Simulation summary

inverse spinel MgIn2O4 (P4122) was studied in DFT (r2SCAN), where its strongest infrared line equals 539 cm-1, its strongest infrared line's intensity equals 818 km/mol, its total infrared intensity equals 4415 km/mol and its highest polar longitudinal frequency equals 668 cm-1. BaAg2CuV2O8 (P-1) was studied in r2SCAN and HSE06, where its strongest infrared line equals 734 cm-1, its strongest infrared line's intensity equals 1773 km/mol, its total infrared intensity equals 10071 km/mol and its highest polar longitudinal frequency equals 926 cm-1. Within DFT (r2SCAN), barium copper sulfide (BaCu2S2) (I4/mmm) is found to have a strongest infrared line of 146 cm-1, a strongest infrared line's intensity of 970 km/mol, a total infrared intensity of 1485 km/mol and a highest polar longitudinal frequency of 232 cm-1. magnesium niobium oxide (MgNb2O6) (Pbcn) was studied in DFT (r2SCAN), where its strongest infrared line equals 526 cm-1, its strongest infrared line's intensity equals 1261 km/mol, its total infrared intensity equals 11215 km/mol and its highest polar longitudinal frequency equals 905 cm-1. Within r2SCAN+rVV10 and r2SCAN, cesium lutetium sulfide (CsLuS2) (R-3m) is found to have a strongest infrared line of 178 cm-1, a strongest infrared line's intensity of 1046 km/mol, a total infrared intensity of 1370 km/mol and a highest polar longitudinal frequency of 297 cm-1. MnTe6O13 (R-3) was studied in r2SCAN+U and HSE06, where its strongest infrared line equals 310 cm-1, its strongest infrared line's intensity equals 2868 km/mol, its total infrared intensity equals 19467 km/mol and its highest polar longitudinal frequency equals 796 cm-1. spinel MgCo2O4 was studied in r2SCAN+U, where its strongest infrared line equals 553 cm-1, its strongest infrared line's intensity equals 2087 km/mol, its total infrared intensity equals 3522 km/mol and its highest polar longitudinal frequency equals 748 cm-1. potassium thorium fluoride (K5ThF9) (Cmc21) was studied in DFT (r2SCAN), where its strongest infrared line equals 339 cm-1, its strongest infrared line's intensity equals 393 km/mol, its total infrared intensity equals 2909 km/mol and its highest polar longitudinal frequency equals 465 cm-1. Within DFT (r2SCAN), double perovskite LiSr2ReO6 (I4/m) is found to have a strongest infrared line of 301 cm-1, a strongest infrared line's intensity of 3347 km/mol, a total infrared intensity of 8988 km/mol and a highest polar longitudinal frequency of 763 cm-1. Within r2SCAN+rVV10 and r2SCAN, palladium fluoride (PdF2) (P21/c) is found to have a strongest infrared line of 525 cm-1, a strongest infrared line's intensity of 303 km/mol, a total infrared intensity of 523 km/mol and a highest polar longitudinal frequency of 577 cm-1. Within DFT (r2SCAN), TiNb(PO4)3 (R3c) is found to have a strongest infrared line of 921 cm-1, a strongest infrared line's intensity of 5870 km/mol, a total infrared intensity of 30740 km/mol and a highest polar longitudinal frequency of 1266 cm-1. Within r2SCAN+U and HSE06, SrV2O(PO4)2 (Pnma) is found to have a strongest infrared line of 1068 cm-1, a strongest infrared line's intensity of 1475 km/mol, a total infrared intensity of 11979 km/mol and a highest polar longitudinal frequency of 1250 cm-1. barium titanium oxide (BaTi4O9) (Pmmn) was studied in DFT (r2SCAN), where its strongest infrared line equals 442 cm-1, its strongest infrared line's intensity equals 4806 km/mol, its total infrared intensity equals 26042 km/mol and its highest polar longitudinal frequency equals 948 cm-1. Within DFT (r2SCAN), wurtzite BP is found to have a strongest infrared line of 815 cm-1, a strongest infrared line's intensity of 58.3 km/mol, a total infrared intensity of 86.1 km/mol and a highest polar longitudinal frequency of 820 cm-1. As measured, BP (zincblende, F-43m) has a zone-centre LO phonon of 829 cm⁻¹. Within DFT (r2SCAN), bodieite (Bi2(SO4)(TeO3)2) is found to have a strongest infrared line of 600 cm-1, a strongest infrared line's intensity of 1830 km/mol, a total infrared intensity of 13460 km/mol and a highest polar longitudinal frequency of 1152 cm-1. Within DFT (r2SCAN), thallium vanadium oxide (TlVO3) (Pbcm) is found to have a strongest infrared line of 680 cm-1, a strongest infrared line's intensity of 1578 km/mol, a total infrared intensity of 4111 km/mol and a highest polar longitudinal frequency of 982 cm-1.